Simulation summary

At the HSE06 hybrid DFT level, Se_C in 3C-carborundum (defect charge of +2) shows an isotropic on-site force constant of Se of 22.6 eV/Å².
At the DD-r2SCAN level, P_O in monoclinic hafnium dioxide (oxygen site having 3 hafnium neighbours, mean distance 2.08 Å, excess of spin-up over spin-down worth 0 μB at charge +3 and 1 μB at charge +2, charge +3 relaxed to a metastable form) (remark: it has rearranged away from the named sites; one charge is never the lowest (negative U)) shows a transition level ε(3+/2+) measured from the VBM of 3.47 eV and a transition level ε(3+/2+) measured down from the CBM of 3.11 eV.
According to HSE06 (relaxed in HSE06), the F_O defect in amorphous InGaZnO₄ (four-coordinate oxygen site, bonds of 2.06, 2.21 and 2.24 Å to In and 2.16 Å to Zn before the defect is introduced) (remark: a learned potential made the glass; not checked against measurements; one site in one model; includes a lasting rearrangement of the glass) has a transition level ε(+/-) measured down from the CBM of -1.31 eV.
At the HSE06 hybrid DFT level, K_Al in wurtzite aluminium nitride in P6₃mc, No. 186 (most stable configuration of each charge state) (remark: not checked against measurements) shows a V_rel (q = -2, EF = VBM) of 17.3 Å3, a relaxation volume of the defect with charge -2, electron chemical potential at the CBM of 3.3 Å3, a biaxial strain coefficient of the formation energy ((001) plane, tensile strain positive) in charge state -2, Fermi energy at the valence-band maximum of -579 meV/% and a strain coefficient of the formation energy for uniaxial stress along [100], tension positive, charge state q = -2, EF = VBM of -205 meV/%.
According to ωB97M-V/C-PCM//B3LYP-D4, the aqueous cleavage of the Si-O bond of Si(OH)2-O in the ring Si(OH)2O(SiH2O)2 (a cluster model of strained SiO2) by HF with H3O⁺ (3 further explicit waters, etchant at 1 mol/L, its parts already together, associative path) (remark: this method missed its lab check; the change with temperature is unreliable) has a log10 of the reaction rate per bond in 1/s from the Eyring equation at 80 °C with the preassociated etchant complex at 1 M of 0.0.
At the PBE0-D3(BJ)//ωB97X-D3(BJ) level, the gas-phase DEA reaction NiHCl + e⁻ → NiCl⁻ + H (remark: not checked against measurements; a ground state's spin is unsure) shows a thermochemical threshold at 0 K of 0.97 eV.
At the LAK on r2SCAN geometries level, Ti-doped InGaZnO₄ (R3m, 25% of Zn sites substituted, 3.1×10²¹ cm⁻³) (Ga/Zn layer-ordered crystal, periodic neutral dopants, pristine r2SCAN cell, no SOC) (remark: the same calculation in HSE06 missed its lab check; dopant states pin the Fermi level, so the carrier count is an estimate) shows an optical effective mass for E ∥ c (pure host, rigid bands, equal electron count) of 0.944 m_e and an optical effective mass perpendicular to the c axis (undoped host, rigid bands, same electron concentration) of 0.519 m_e.
According to PBEsol + harmonic transition-state theory on rescaled r2SCAN geometries and vibrations, O diffusing interstitially in cubic RuSi (ruthenium monosilicide) in Pm-3m, No. 221 (exposed to O₂ at 1 bar, extrapolated from infinite dilution, ignoring compound formation) (remark: not checked against measurements; reaching this path from the most stable site may cost more) has a base-10 logarithm of the permeability in atoms per meter per second at 100 °C of -10.3, a base-10 logarithm of the permeability in atoms per meter per second at 400 °C of 2.3 and a base-10 logarithm of the permeability in atoms per meter per second at 800 °C of 8.2.
According to r2SCAN with HSE06 band edges, vanadium at the Ca position in fluorite calcium difluoride (remark: less sure for a partly filled d or f shell; an unsure finite-size correction; the carriers may be the host's own; a charge may not be stable; the host's gap may be too narrow; this method missed its lab check) has a transition level ε(3+/2+) measured from the VBM of 1.42 eV and a transition level ε(3+/2+) measured down from the CBM of 8.02 eV.
According to PBE0-D3(BJ)//ωB97X-D3(BJ), electron attachment to an isolated Rh(PF₃)₂ molecule with dissociation into neutral Rh(PF₃) and the PF₃⁻ anion (remark: not checked against measurements) has a thermochemical threshold at 0 K of 1.79 eV.
At the DD-PBE0 on r2SCAN+rVV10 geometries level, rutile TiO2 with 1 Zr for Ti in 8 formula units ((110) film clamped to the lattice of MoO2, space group Cm) (remark: not checked against measurements; for one orientation of the dopants) shows a computed VBM–CBM gap of 3.50 eV.
At the rev-vdW-DF2 level, Br₂ adsorbed on clean cubic TaN(100) (distorted) (coverage 0.65 per nm², reacted: split into 2 × Br (on Ta), 1 Br-Br bond opened) (remark: the same calculation in r2SCAN+rVV10 missed its lab check; the thin slab distorts; the surface is metastable, as it has a lower form) shows a reactive adsorption energy from the gas (negative if exothermic) of -5.13 eV.